Calculated properties

## BaMg2MnTe4 (Cmcm)
r²SCAN+rVV10 results
nearest-neighbour Mn–Te distance: 2.65 Å
nearest-neighbour Mg–Te distance: 2.95 Å
nearest-neighbour Ba–Te distance: 3.43 Å

## LaYSi (I4/mmm)
r2SCAN results
nearest-neighbour Y–Si distance: 3.07 Å
nearest-neighbour La–Si distance: 3.23 Å

## SrFe(CO3)2 (P-1)
r²SCAN+U results
nearest-neighbour C–O distance: 1.28 Å
nearest-neighbour Fe–O distance: 2.07 Å
nearest-neighbour Sr–O distance: 2.53 Å

## Ni15IrZn4 (P4/mmm)
r2SCAN results
nearest-neighbour Ni–Zn distance: 2.48 Å
nearest-neighbour Ni–Ni distance: 2.49 Å
nearest-neighbour Ni–Ir distance: 2.52 Å

## Zr8C2N3 (C2/m)
r2SCAN results
nearest-neighbour Zr–N distance: 2.22 Å
nearest-neighbour Zr–C distance: 2.28 Å

## BaSr2 (I4/mmm)
r2SCAN results
nearest-neighbour Sr–Sr distance: 4.30 Å
nearest-neighbour Ba–Ba distance: 4.39 Å

## Rb2Co2RhS4 (Fmmm)
r2SCAN results
nearest-neighbour Co–S distance: 2.21 Å
nearest-neighbour Rh–S distance: 2.32 Å
nearest-neighbour Rb–S distance: 3.38 Å

## Ba6CuIn2N (C2/m)
r2SCAN results
nearest-neighbour Ba–N distance: 2.73 Å
nearest-neighbour Ba–Cu distance: 3.17 Å
nearest-neighbour Ba–In distance: 3.56 Å

## copper(I) perrhenate (CuReO4) (I4_1cd)
r2SCAN results
nearest-neighbour Re–O distance: 1.74 Å
nearest-neighbour Cu–O distance: 1.90 Å

## RbRh3S5 (C2/m)
r2SCAN results
nearest-neighbour Rh–S distance: 2.33 Å
nearest-neighbour Rb–S distance: 3.25 Å

## Sc12Cu5In (Immm)
r2SCAN results
nearest-neighbour Cu–Cu distance: 2.40 Å
nearest-neighbour Sc–Cu distance: 2.55 Å
nearest-neighbour Sc–In distance: 3.10 Å

## TlMn3S6 (P-3m1)
r²SCAN+rVV10 results
nearest-neighbour Mn–S distance: 2.35 Å
nearest-neighbour Tl–S distance: 3.32 Å

## La2UN4 (Pbam)
r2SCAN results
nearest-neighbour U–N distance: 2.06 Å
nearest-neighbour La–N distance: 2.49 Å

## (H3O)2SnCl6·8H2O (P21/c)
r²SCAN+rVV10 results
nearest-neighbour O–H distance: 0.97 Å
nearest-neighbour H–Cl distance: 2.21 Å
nearest-neighbour Sn–Cl distance: 2.43 Å

## Ag7ZnGa2Sn2 (Cmmm)
r2SCAN results
nearest-neighbour Ag–Ag distance: 2.80 Å
nearest-neighbour Ag–Ga distance: 2.80 Å
nearest-neighbour Ag–Sn distance: 2.85 Å
nearest-neighbour Ag–Zn distance: 2.86 Å

## C17H15NO2 (P-1)
r²SCAN+rVV10 results
nearest-neighbour C–H distance: 1.08 Å
nearest-neighbour C–O distance: 1.23 Å
nearest-neighbour C–C distance: 1.35 Å
nearest-neighbour C–N distance: 1.38 Å

## BaCuIn2Sn (I4mm)
r2SCAN results
nearest-neighbour Cu–Sn distance: 2.64 Å
nearest-neighbour Cu–In distance: 2.71 Å
nearest-neighbour Ba–Sn distance: 3.54 Å

## Mg5InGa2 (Imm2)
r2SCAN results
nearest-neighbour Ga–Ga distance: 2.73 Å
nearest-neighbour Mg–In distance: 2.95 Å

## LaAuSnTe3 (Cmcm)
r²SCAN+rVV10 results
nearest-neighbour Au–Te distance: 2.79 Å
nearest-neighbour La–Te distance: 3.20 Å
nearest-neighbour Sn–Te distance: 3.20 Å

## Cs3Pm3NpS8 (R-3m)
r²SCAN+rVV10 results
nearest-neighbour Np–S distance: 2.72 Å
nearest-neighbour Pm–S distance: 2.82 Å
nearest-neighbour Cs–S distance: 3.50 Å

## Y2HfCo9 (R-3m)
r2SCAN results
nearest-neighbour Co–Co distance: 2.35 Å
nearest-neighbour Hf–Co distance: 2.83 Å
nearest-neighbour Y–Co distance: 2.87 Å

## FeCo5 (P-3m1)
r2SCAN results
nearest-neighbour Co–Co distance: 2.42 Å
nearest-neighbour Fe–Co distance: 2.43 Å

## InTeAt (P21/c)
r²SCAN+rVV10 results
nearest-neighbour In–Te distance: 2.80 Å
nearest-neighbour In–At distance: 2.81 Å

## NaCeZrS4 (Imma)
r²SCAN+rVV10 results
nearest-neighbour Zr–S distance: 2.56 Å
nearest-neighbour Na–S distance: 2.68 Å
nearest-neighbour Ce–S distance: 2.82 Å